an N dangling bond (backed by three Ga) with added OH near the interface of Si3N4 on the polar faces of GaN, 1.0 Å into the GaN from interface 2, the N face, (000-1), of GaN against Si3N4
functional: HISS
remark: one site in one model; the site was built around H, so may be tight; a lower structure may be missing; a nearby site is lower; a lower state of another sort isn't counted; its depth differs with its charge; not checked against measurements
E$_b$ (positive if bound) relative to an isolated OH radical at fixed charge 0: 1.99 eV
E$_{bind}$ (gas-phase OH radical reference, >0 = bound), E$_F$ at midgap of GaN: 1.75 eV
binding energy relative to the gas-phase OH radical (positive when bound), Fermi energy at the CBM of GaN: -0.28 eV